Calculated properties

Within r2SCAN+rVV10, FeNb2Se6 (C2/m) is found to have a ΔEf of -0.75 eV per atom.
Interstitial cobalt diffusion in alpha′-FeCo (path: the easiest) was studied in r2SCAN on a learned potential's paths, where its diffusion barrier equals 0.34 eV.